Computed values

| formula | space group | case | method | remark | result |
|---|---|---|---|---|---|
| ZrTi2NbSi8 | Pmm2 | - | MACE-MPA-0 (machine-learned potential) | - | shear modulus (Hill average) 97.67 GPa; Young's modulus (Hill average) 241.7 GPa; Poisson's ratio (Hill average) 0.237; longitudinal speed of sound in a polycrystal 7.825 km/s; transverse speed of sound in a polycrystal 4.593 km/s; elastic Debye temperature 613.6 K |
| CaCdAsCl | P-6m2 | - | MACE-MPA-0 (machine-learned potential) | - | shear modulus (Hill average) 12.88 GPa; Young's modulus (Hill average) 35.15 GPa; elastic constant C11 64.87 GPa; elastic constant C12 50.09 GPa; elastic constant C13 14.31 GPa; elastic constant C33 101.6 GPa |
| YSc6GaN8 | C2/m | - | PET-OMat-S (machine-learned potential) | - | shear modulus (Hill average) 130.1 GPa; Young's modulus (Hill average) 316.1 GPa |
| InAl2AsSb2 | P3m1 | at the lattice parameters of GaAl2AsSb2 | DFT (PBE) | doubtful | shear modulus (Hill average) 23.01 GPa; Young's modulus (Hill average) 61.64 GPa; elastic constant C11 96.20 GPa; elastic constant C12 53.72 GPa; elastic constant C13 41.52 GPa; elastic constant C33 111.1 GPa |
| W2MoN3 | P3m1 | - | PET-MAD-S 1.6 (machine-learned potential) | - | shear modulus (Hill average) 65.58 GPa; Young's modulus (Hill average) 181.0 GPa; elastic constant C11 322.3 GPa; elastic constant C12 132.4 GPa; elastic constant C13 254.8 GPa; elastic constant C33 579.7 GPa |
| Ge3C | P-4m2 | - | vdW-DF | - | shear modulus (Hill average) 53.82 GPa; Young's modulus (Hill average) 129.4 GPa; elastic constant C11 135.3 GPa; elastic constant C12 42.49 GPa; elastic constant C13 41.90 GPa; elastic constant C33 129.7 GPa |
| Mg2CuPAs | P3m1 | - | PET-OMAD-S (machine-learned potential) | - | shear modulus (Hill average) 22.64 GPa; Young's modulus (Hill average) 60.93 GPa; elastic constant C11 102.3 GPa; elastic constant C12 56.44 GPa; elastic constant C13 45.45 GPa; elastic constant C33 94.67 GPa |
| ZrW | Cmmm | at the lattice parameters of ZrTa | MACE-MPA-0 (machine-learned potential) | doubtful: it relaxed to a cell whose proportions differ from the given one's by over 8% | shear modulus (Hill average) 46.35 GPa; Young's modulus (Hill average) 125.0 GPa; Poisson's ratio (Hill average) 0.348; longitudinal speed of sound in a polycrystal 4.209 km/s; transverse speed of sound in a polycrystal 2.030 km/s; elastic Debye temperature 249.0 K |